Calculated properties

Formula, Space group, Case, Theory, Result
C15 NbCo2, Fd-3m, -, rSCAN, density of states within about 0.2 eV of the Fermi level 1.491 states/eV per atom
YCu4Al2, I4/mmm, -1.2% biaxial strain in the (001) plane, DFT (PBEsol), volume 14.3 Å³ per atom